* NH2/NH-terminated β-Si3N4(0001) (6.0 NH2/nm², 6.0 NH/nm²), etch step (*N)2(*NH)Si(CH3) + HF(g) → (*N)2(*NH)SiF + CH4(g) (HF replacing CH3), 1.50 nm² supercell: HSE06-D3(BJ)//r2SCAN+rVV10 with a ωB97M-V cluster correction (remark: r2SCAN+rVV10 missed its lab check on barriers; a higher saddle may lie on the way) activation barrier (from the adsorbed state) 2.31 eV, transition-state energy (relative to the separated reactants) 1.58 eV, reverse barrier (from the adsorbed products) 3.48 eV
* amorphous SiO2 with 4.1 F per nm², etch step (*O)2SiF2 + F(g) → (*O)SiF3 + *O• (F• breaking the Si-O back bond, from the Si side), at a site where one Si atom starts bonded to F at 1.56, F at 1.58, O at 1.60, O at 1.61 Å, 1.45 nm² cell: rev-vdW-DF2//r2SCAN+rVV10 (remark: r2SCAN+rVV10 missed its lab check on barriers; one patch of a glass that a learned potential made; one site of one small amorphous model; semilocal DFT tends to lower or remove radicals' barriers; the surface is metastable, as it has a lower form) activation barrier (from an intermediate) 0.20 eV, transition-state energy (relative to the separated reactants) -0.60 eV, reverse barrier (from an intermediate) 0.23 eV, overall barrier (largest rise from any state to a later one) 0.20 eV
* hydroxylated monoclinic HfO2(-111) surface bearing 2.3 terminal OH and 2.3 bridging OH per nm², reaction O-H* + SiH2Me2 → O-SiHMe2* + H2 (first ligand exchange), 1.31 nm² surface cell: rev-vdW-DF2//r2SCAN+rVV10 (remark: r2SCAN+rVV10 missed its lab check on barriers; a higher saddle may lie on the way; other bonds change too) activation barrier (from the adsorbed state) 0.82 eV, transition-state energy (relative to the separated reactants) 0.19 eV, reverse barrier (from the adsorbed products) 0.81 eV, overall barrier (largest rise from any state to a later one, desorption included) 0.82 eV
* hydroxylated α-Al2O3(0001) with 15.3 bridging OH/nm², reaction O-SiMe3* + [AlMe2(OiPr)]2 → O-Al2Me3(OiPr)2* + SiMe4 (inhibitor's displacement; following O-H* + SiMe3(NMe2) → O-SiMe3* + HNMe2; the grafted Si is bonded to one O of the surface), surface cell area 1.37 nm²: rev-vdW-DF2//r2SCAN+rVV10 (remark: not checked against measurements) activation barrier (from the adsorbed state) 3.72 eV, transition-state energy (relative to the separated reactants) 2.83 eV, reverse barrier (from the adsorbed products) 4.12 eV, overall barrier (largest rise from any state to a later one, desorption included) 3.72 eV
* otherwise unpassivated Ge(001)-(2×1), reaction CH2* → CH* + H* (decomposition of an adsorbed fragment; the group's H moves to a surface Ge atom that is two bonds from its site) bridging the two atoms of one dimer (Ge and Ge), surface cell area 2.56 nm²: RPBE//r2SCAN+rVV10 (remark: r2SCAN+rVV10 missed its lab check on barriers; other bonds change too; the surface rearranged as it relaxed) activation barrier (from the start of the path) 2.49 eV, reverse barrier 0.74 eV
* H-terminated Si(100)-(2×1) (one H per dimer atom), etch step (*Si)2(*SiH)SnH + H(g) → (*Si)(*SiH)SnH2 + *Si• (H• breaking the Sn-Si back bond, from the Sn side; Sn in place of the reacting Si atom), 1.18 nm² supercell: r2SCAN+rVV10 (remark: this method missed its lab check on barriers; for an etchant aimed at that atom, though a free one may go elsewhere; no saddle was found; semilocal DFT tends to lower or remove radicals' barriers) activation barrier (from the start of the path) 0.00 eV
* amorphous InGaZnO4 with 6.9 OH per nm², reaction O-HfCl3* + H2O → O-HfCl2(OH)* + HCl (co-reactant's ligand exchange; following O-H* + HfCl4 → O-HfCl3* + HCl; the grafted Hf is bonded to one O and one OH of the surface), 1.16 nm² cell: HSE06-D3(BJ)//r2SCAN+rVV10 (remark: r2SCAN+rVV10 missed its lab check on barriers; a higher saddle may lie on the way; one patch of a glass that a learned potential made; other bonds change too; the reference surface relaxed to a lower form; the saddle may be that of another motion) activation barrier (from the adsorbed state) 1.28 eV, transition-state energy (relative to the separated reactants) 0.20 eV, overall barrier (largest rise from any state to a later one, desorption included) 1.54 eV
* clean AlN(0001)-2×2 with Al adatoms, reaction B(C2H5)3(g) → B(C2H5)2* + C2H5* (dissociative adsorption; B(C2H5)2 goes to the Al adatom and C2H5 to the Al rest atom) at an adatom and the nearest rest atom (bare Al and bare Al), 1.00 nm² cell: HSE06-D3(BJ)//r2SCAN+rVV10 (remark: r2SCAN+rVV10 missed its lab check on barriers) activation barrier (from the adsorbed state) 0.75 eV, transition-state energy (relative to the separated reactants) -0.98 eV, reverse barrier 0.38 eV, overall barrier (largest rise from any state to a later one) 0.75 eV